When O_i in low-density a-InGaZnO$_{4}$ (ρ = 5.24 g/cm³) is calculated with DD-PBE0 (remark: a learned potential made the glass; not checked against measurements, and a related check on crystals missed), the σ of ε(0/-2) over sites is 0.19 eV and the σ[ε(0/-2) − E$_{V}$] over sites is 0.21 eV.